Calculated properties

* RaCa₂As₂ (space group P3̄m1): PET-MAD-S 1.6+D3(BJ) (machine-learned potential) volume 33.9 Å³/atom
* La4AsTe3 (space group R-3m), (10-10) surface, 3.8 Å film: SG4 work function 2.93 eV
* SbSe₂ (space group R3̄m): HSE06+D3(BJ) (remark: doubtful: it includes the strain energy of another functional's geometry) energy of formation -0.13 eV/atom
* Sr2CoTaO6 (space group Fm-3m), Mn substituting for Co, 1 in 4: HSE06 net spin moment of the cell 4 μB, largest spin moment on one atom 3.229 μB
* (1 1 0) Mg₃Zn₂In surface (space group P4/mmm), slab thickness = 9.2 Å: PET-OMat-S (machine-learned potential) surface energy 0.56 J/m2
* HfCo₆Si₆ (space group P6/mmm): PET-OMat-S (machine-learned potential) shear modulus (Hill average) 123.3 GPa, Young's modulus (Hill average) 308.3 GPa, elastic constant C11 353.3 GPa, elastic constant C12 106.5 GPa, elastic constant C13 114.8 GPa, elastic constant C33 495.5 GPa
* Zn2SeTe (space group I-42d): PBEsol mean electron mass 0.09 m_e
* Pt4GaSn (space group P4/mmm), neutral Pt-on-Sn antisite, 24-atom cell, from the pure elements: MACE-MPA-0 (machine-learned potential) defect formation energy 2.14 eV
* La₃HfBi₅ (space group P6₃/mcm), zirconium-for-lanthanum substitution, 1 of 12 replaced: r²SCAN substitution energy 2.57 eV
* Ag3PTe4 (space group Pmn21), (100) surface, 8.7 Å film: HSE06 surface energy 0.15 J/m2
* (1 0 0) Mg₃S₂Se surface (space group Immm), slab thickness = 3.7 Å: PBEsol ionization energy 5.44 eV
* TaNbMo₂S₈ (space group Pmm2), neutral tantalum-on-molybdenum antisite defect (site 2 of 2), 24-atom supercell, referenced to the pure elements: HSE06+D3(BJ) (remark: doubtful: it includes the strain energy of another functional's geometry) defect formation energy -1.08 eV
* polar orthorhombic zirconium(IV) oxide, platinum-for-zirconium substitution, 1 of 16 replaced: r²SCAN+D3(BJ) substitution energy 10.36 eV
* (1 0 0) NbCuAl surface (space group I4mm), slab thickness = 7.2 Å: PBEsol surface energy 2.40 J/m2
* (101̄0) potassium tribromide surface (space group R3̄m), slab thickness = 10.7 Å: HSE06 mean distance to the nearest neighbour 2.698 Å, distance between the film's outermost nuclei 10.50 Å, shortest distance between two atoms 2.390 Å
* MgZnSe₂ (space group Pmc2₁): HSE06 calculated band gap 2.92 eV
* aluminum orthoniobate (space group C2/c), neutral niobium-on-aluminum antisite defect, supercell of 24 atoms: PBEsol (remark: doubtful) net spin moment of the cell 0.320 μB
* InGa₅Se₅S (space group Cm): HISS calculated band gap 2.23 eV
* (0 0 1) MgPd₂ surface (space group Pnma), slab thickness = 12.2 Å: PBEsol surface energy 1.59 J/m2
* Ni₈SnAs₂ (space group P1̄): PBEsol energy of formation -0.23 eV/atom
* NbMo2 (space group Fd-3m): HSE06 volume 16.9 Å³/atom
* Pb₈S₂TeSe₅ (space group I4/mmm): MS1 calculated band gap 0.36 eV
* (1 1 0) MgTiIrAl surface (space group F4̄3m), slab thickness = 4.4 Å: r²SCAN electron affinity 4.10 eV
* TiPt₅, (100) slab, thickness t ≈ 10 Å: v2-sregTM density of states within about 0.2 eV of the Fermi level 0.770 states/eV per atom